Simulation summary

| Crystal | Symmetry | Case | Theory | Remark | Net spin moment of the cell [μB] | Largest spin moment on one atom [μB] |
|---|---|---|---|---|---|---|
| BrPoRh | - | neutral vacancy on the Br sublattice (VBr) in a sheet, 36-atom cell | DFT-PBEsol | doubtful: the moment doesn't fit the electron count, so bands are partly filled on this k-mesh | 0.502 | 0.043 |
| trigonal F₆Ni₂Sr | P3̄1m, trigonal | substitutional Fe impurity at the Ni site (FeNi), 1 in 6 | LDA+U | - | 14 | 3.685 |
| Mn2CoAl | F-43m | Rh substituting for Co, 1 in 8 | DFT-PBEsol | doubtful | 16 | 2.498 |
| tetragonal K₃NiO₂ | P4₁2₁2, tetragonal | neutral Ni self-interstitial (Niᵢ), 24-atom cell | DFT-r2SCAN | - | 4 | 0.840 |